With r2SCAN+SOC, we obtain for half-Heusler YbNiSb (remark: 4f moments left out) a DOS within ~0.4 eV of E_F of 0.922 states/eV per atom and a largest local magnetic moment (spin contribution) of 0.029 μB.

With LDA, we obtain for the point defect Mg(Mn) (site 1 of 2) in WMn2 (No. 194) (1 in 24) a DOS within ~0.4 eV of E_F of 1.286 states/eV per atom.

Calculations on a neutral S-on-Ag antisite in AgMnTiS4 (Imma) (28-atom cell) with MGGAC yield a DOS within ~0.4 eV of E_F of 0.230 states/eV per atom, a degree of spin polarisation around E_F of 32.56 %, a total spin magnetic moment of the cell of 0.822 μB and a largest local magnetic moment (spin contribution) of 3.599 μB.

With r2SCAN+SOC, we obtain for the point defect Si(C) (site 1 of 2) in Ta3Nb4C2N5 (No. 156) (25% Si) a DOS within ~0.4 eV of E_F of 0.359 states/eV per atom.